First-principles data

amorphous SiO$_2$ with a surface OH density of 4.1 nm⁻², O atom (in C12H28HfO4; bonded to C and Hf; O-C 1.41 Å, O-Hf 1.93 Å; one of 2 alike) of reacted Hf(OiPr)4 (split into C9H21HfO3 (on O) and C3H7O (on Si)), adsorbate coverage of 0.34 per nm²
functional: r²SCAN ΔSCF on r²SCAN+rVV10 geometries
remark: its lab check passed, but had no case like this; one small patch, and a learned potential made the glass; the surface is metastable, as it has a lower form; other products may be lower
binding energy E$_b$ of the oxygen 1s level with respect to the vacuum level of the surface without adsorbates (calibrated to one measured line): 536.25 eV
binding energy offset of the oxygen 1s photoemission peak from the substrate's own peak: -1.96 eV
initial-state component of the O 1s binding energy shift with respect to the substrate line: -1.38 eV
ΔBE_final(O 1s) vs. substrate peak: -0.58 eV

hydroxylated monoclinic ZrO2(-111), with 4.5 bridging OH per nm², surface O atom (bonded to 3 Zr, and to Ti of the adsorbate; 0.7 Å below the adsorbate-free surface's top heavy atom) beside intact adsorbed TiCl4, coverage 0.75 per nm²
functional: PBEsol ΔSCF on r²SCAN+rVV10 geometries
remark: its lab check passed, but had no case like this; a bond of the surface opens
binding energy E$_b$ of the oxygen 1s level with respect to the vacuum level of the surface without adsorbates (calibrated to one measured line): 535.12 eV
binding energy offset of the oxygen 1s photoemission peak from the substrate's own peak: 0.29 eV

chlorinated α-Al$_2$O$_3$(0001) slab with a terminal Cl density of 5.1 nm⁻² and a bridging OH density of 5.1 nm⁻², surface O atom (bonded to 3 Al, and to Zn of the adsorbate; 2.7 Å below the adsorbate-free surface's top heavy atom; one of 2 alike) beside the adsorbed product of the step O-H* + ZnEt2 → O-ZnEt* + C2H6, adsorbate coverage of 0.73 per nm²
functional: HSE06 ΔSCF on r²SCAN+rVV10 geometries
remark: its lab check passed, but had no case like this; the product may have lower forms
binding energy E$_b$ of the oxygen 1s level with respect to the vacuum level of the surface without adsorbates (calibrated to one measured line): 538.06 eV
binding energy offset of the oxygen 1s photoemission peak from the substrate's own peak: -0.01 eV

amino-functionalized (001) facet of monoclinic-phase HfO$_2$, carrying 3.8 NH$_2$ bridges and 3.8 OH bridges per nm², O atom (in C7H5CoO2; bonded to C, and to Hf of the surface) of reacted CoCp(CO)2 (turned into C7H7CoNO2 (with NH2 from the slab, on Hf)), adsorbate coverage of 0.95 per nm²
functional: PBEsol ΔSCF on r²SCAN+rVV10 geometries
remark: its lab check passed, but had no case like this; the surface is metastable, as it has a lower form; other products may be lower
binding energy E$_b$ of the oxygen 1s level with respect to the vacuum level of the surface without adsorbates (calibrated to one measured line): 537.11 eV
binding energy offset of the oxygen 1s photoemission peak from the substrate's own peak: 2.30 eV